First-principles data

crystal & space group & case & method & remark & result \\
\hline
Zr$_{5}$Al$_{2}$C$_{3}$ & R$\bar{3}$m & uniaxial strain ∥ [11$\bar{2}$0]: +3%, transverse dimensions constant & DFT (r2SCAN) & - & density of states within about 0.2 eV of the Fermi energy 0.276 states/eV per atom; strain energy per atom 13.48 meV atom⁻¹; σ$_{uniaxial}$ (tensile > 0) 8.384 GPa \\
ZrSi$_{2}$ & I4/mmm & - & DFT (PBE) & - & density of states within about 0.2 eV of the Fermi energy 0.806 states/eV per atom; mean Fermi velocity ⟨v$_{F}$⟩ 4.572 10⁵ m/s; ΔE relative to Cmcm 272.4 meV atom⁻¹ \\
Ga$_{6}$P$_{5}$As & P$\bar{4}$m2 & -0.5% [100] uniaxial strain & DFT (PBEsol) & doubtful & conduction-band effective mass 0.37 mₑ \\
BAl3P2As2 & Pmm2 & - & SevenNet-l3i5 (machine-learned potential) & - & mean atomic volume 19 A^3/atom \\
ScAlO$_{3}$ & R3c & under biaxial strain of -1.5% in the (0001) plane & DFT (PBEsol) & - & static dielectric constant κ 14 \\
Sn$_{2}$GeSiO$_{8}$ & Pm & under biaxial strain of -3% in the (001) plane & DFT (PBEsol) & - & theoretical lowest direct bandgap 1.910 eV \\
HgTi3 & Pm-3m & - & DFT-LDA & - & K$_{0}$ 139 GPa \\
CaCH2O3Cl & C2/m & - & DFT (PBEsol) & doubtful & conduction-band effective mass 3.57 mₑ \\
SnGeTi2O8 & P3 & at 1.5 GPa & DFT (PBEsol) & - & conduction-band effective mass 1.65 mₑ \\
AlB2As3 & P-6m2 & - & PBE+D3(BJ) & - & mean atomic volume 18 A^3/atom \\
Fe$_{2}$CoNi & R$\bar{3}$m & - & PET-OMat-S (machine-learned potential) & - & mean atomic volume 11 A^3/atom \\
hcp Ir & P6$_{3}$/mmc & - & DFT (PBEsol) & doubtful & mean Fermi velocity ⟨v$_{F}$⟩ 5.362 10⁵ m/s \\